Compound & Space group & Method & Result \\
\hline
monoclinic Au$_{5}$Zn$_{2}$ & C2/c, no. 15 & r2SCAN & interband ε2 (3 eV) 6.8; interband ε2 (5 eV) 4.6 \\
Li4DyTm3S8 & R-3m & r2SCAN & distance to the next valence band 0.03 eV \\
C11H21O2P & P-1 & r2SCAN+rVV10 & field gradient Vzz (P) -1.33 ×10²¹ V/m²; field gradient's asymmetry (P) 0.18 \\
monoclinic CdO$_{5}$SiTi & C2/c, no. 15 & HSE06 & theoretical band gap 4.2 eV \\
Hf3Pd12Ag & P4/mmm & r2SCAN & states at Fermi level with spin-orbit coupling 0.29 per eV per atom \\
orthorhombic InMgY$_{3}$ & Cmcm, no. 63 & r2SCAN & magnetic moment 0.2 μB/atom \\
tetragonal Ir$_{2}$V$_{2}$Y & I4/mmm, no. 139 & r2SCAN & resistivity times mean free path along worst axis 31.3 ×10⁻¹⁶ Ω m² \\
orthorhombic Ca$_{3}$In$_{3}$Zn$_{8}$ & Immm, no. 71 & r2SCAN & reflectance (450 nm) 69 %; reflectance (550 nm) 72 %; reflectance (633 nm) 71 %; reflectance (650 nm) 71 % \\
rhombohedral Cr$_{2}$O$_{12}$P$_{3}$ & R$\bar{3}$, no. 148 & r2SCAN+U & field gradient Vzz (P) 1.05 ×10²¹ V/m²; field gradient's asymmetry (P) 0.07 \\
tetragonal Hf$_{5}$Mn$_{4}$Rh & P4/mmm, no. 123 & r2SCAN & states at Fermi level with spin-orbit coupling 0.74 per eV per atom; cohesive energy with spin-orbit coupling 5.06 eV/atom \\
monoclinic C$_{14}$H$_{17}$NO$_{5}$ & P2$_{1}$, no. 4 & r2SCAN+rVV10 & theoretical band gap 2.8 eV \\
BaSbF & P21/m & r2SCAN+rVV10 & mean Bader charge (Ba) 1.52 e; mean Bader charge (Sb) -0.66 e; mean Bader charge (F) -0.87 e \\